a single Ru adatom at a close-packed step of Pt(100) by transition-state theory on r²SCAN+rVV10 (remark: this method missed its lab check on barriers) -> terrace site-to-site jump frequency per path at 25 °C 4.8e-10 s⁻¹, terrace site-to-site jump frequency per path at 100 °C 1.2e-05 s⁻¹, terrace site-to-site jump frequency per path at 250 °C 1.2 s⁻¹, terrace site-to-site jump frequency per path at 400 °C 690 s⁻¹
single Mn atom adsorbed at the B step edge (triangular microfacet) of Pd(111) by transition-state theory on RPBE with PBEsol's prefactor (remark: the same calculation in r2SCAN+rVV10 missed its lab check on barriers; the slab's magnetism may be an artefact; only a scale, as the barrier is under 3 kT) -> terrace site-to-site jump frequency per path at 250 °C 2.2e+11 s⁻¹, terrace site-to-site jump frequency per path at 400 °C 3.7e+11 s⁻¹